- YZn6Ga2 in P4/mmm, neutral Ga-on-Y antisite, 36-atom cell: r2SCAN avg. 1NN radial relaxation around the defect (+ outward, − inward) 0.001 Å, greatest distance moved by any host atom 0.035 Å
- zinc-blende SnC, neutral carbon monovacancy, 32-atom cell: r2SCAN avg. 1NN radial relaxation around the defect (+ outward, − inward) -0.069 Å, greatest distance moved by any host atom 0.069 Å
- CrN2 in P63/mmc, neutral N vacancy, 54-atom cell: r2SCAN avg. 1NN radial relaxation around the defect (+ outward, − inward) -0.036 Å, greatest distance moved by any host atom 0.050 Å
- GaAl4PSb4 in Cm, neutral aluminum monovacancy (next to 1 P and 3 Sb), 30-atom cell: PBEsol avg. 1NN radial relaxation around the defect (+ outward, − inward) -0.315 Å, greatest distance moved by any host atom 0.417 Å
- TiIrPt2 in P4/mmm, neutral Ti-on-Pt antisite, 32-atom cell: r2SCAN avg. 1NN radial relaxation around the defect (+ outward, − inward) -0.003 Å, greatest distance moved by any host atom 0.103 Å
- Y8CP3S4 in R-3m, neutral sulfur monovacancy (site 1 of 2), 32-atom cell: r2SCAN avg. 1NN radial relaxation around the defect (+ outward, − inward) 0.058 Å, greatest distance moved by any host atom 0.059 Å
- Ca3Pt7Zn2 in C2/m, neutral Pt vacancy (7-fold site), 36-atom cell: r2SCAN avg. 1NN radial relaxation around the defect (+ outward, − inward) -0.017 Å, greatest distance moved by any host atom 0.095 Å
- TiAu2Sn in P4/mmm, neutral titanium monovacancy, 32-atom cell: r2SCAN avg. 1NN radial relaxation around the defect (+ outward, − inward) -0.022 Å, greatest distance moved by any host atom 0.124 Å
- TaCoAl2 in P4/mmm, neutral cobalt monovacancy, 32-atom cell: r2SCAN avg. 1NN radial relaxation around the defect (+ outward, − inward) -0.061 Å, greatest distance moved by any host atom 0.061 Å
- LaYP2 in R-3m, neutral yttrium monovacancy, 28-atom cell: r2SCAN avg. 1NN radial relaxation around the defect (+ outward, − inward) 0.148 Å, greatest distance moved by any host atom 0.158 Å
- Ca4Ag3Bi8 in P-4m2, neutral Bi vacancy (site 1 of 4), 30-atom cell: PBEsol avg. 1NN radial relaxation around the defect (+ outward, − inward) -0.024 Å, greatest distance moved by any host atom 0.662 Å
- La2YSb2 in P4/mbm, neutral Sb vacancy, 30-atom cell: r2SCAN avg. 1NN radial relaxation around the defect (+ outward, − inward) -0.010 Å, greatest distance moved by any host atom 0.114 Å
- Zr3Pt4Sb4 in I-42m, neutral Pt vacancy, 33-atom cell: r2SCAN avg. 1NN radial relaxation around the defect (+ outward, − inward) -0.097 Å, greatest distance moved by any host atom 0.194 Å
- NaFeAlH6 in P312, neutral iron monovacancy, 72-atom cell: r2SCAN avg. 1NN radial relaxation around the defect (+ outward, − inward) 0.405 Å, greatest distance moved by any host atom 1.142 Å
- V2Pt9Au in P4/mmm, neutral platinum monovacancy (site 3 of 4), 24-atom cell: PBEsol avg. 1NN radial relaxation around the defect (+ outward, − inward) -0.057 Å, greatest distance moved by any host atom 0.101 Å
- Sc4In3AlN8 in R3m, neutral scandium monovacancy (site 2 of 4), 48-atom cell: r2SCAN avg. 1NN radial relaxation around the defect (+ outward, − inward) 0.157 Å, greatest distance moved by any host atom 0.175 Å
- Y2Sc4AlN7 in R-3m, neutral yttrium antisite on the scandium site (site 1 of 2), 42-atom cell: r2SCAN avg. 1NN radial relaxation around the defect (+ outward, − inward) 0.071 Å, greatest distance moved by any host atom 0.074 Å
- ordered Sc0.5In0.5N in C2/c, neutral scandium antisite on the indium site, 32-atom cell: r2SCAN avg. 1NN radial relaxation around the defect (+ outward, − inward) -0.043 Å, greatest distance moved by any host atom 0.063 Å
- In3Ga5P2Sb6 in Pmm2, neutral phosphorus monovacancy (next to 4 Ga), 32-atom cell: r2SCAN avg. 1NN radial relaxation around the defect (+ outward, − inward) -0.025 Å, greatest distance moved by any host atom 1.012 Å
- ordered GaP0.75As0.25 in R3m, neutral phosphorus antisite on the arsenic site (site 1 of 2), 48-atom cell: r2SCAN avg. 1NN radial relaxation around the defect (+ outward, − inward) -0.062 Å, greatest distance moved by any host atom 0.065 Å
- Ca4HfNb3N8 in R-3m, neutral Nb-on-Ca antisite (site 1 of 2), 32-atom cell: r2SCAN avg. 1NN radial relaxation around the defect (+ outward, − inward) -0.100 Å, greatest distance moved by any host atom 0.111 Å
- GaAl5As3Sb3 in Pm, neutral arsenic antisite on the aluminum site (site 3 of 5), 48-atom cell: HSE06 avg. 1NN radial relaxation around the defect (+ outward, − inward) 0.125 Å, greatest distance moved by any host atom 0.201 Å
- HfTaSSe3 in P3m1, neutral hafnium monovacancy, 24-atom cell: r2SCAN+D3(BJ) avg. 1NN radial relaxation around the defect (+ outward, − inward) -0.003 Å, greatest distance moved by any host atom 0.040 Å
- NbFe8Al3 in P3m1, neutral Al vacancy (next to 3 Al, 12 Fe and 1 Nb), 36-atom cell: r2SCAN avg. 1NN radial relaxation around the defect (+ outward, − inward) -0.004 Å, greatest distance moved by any host atom 0.083 Å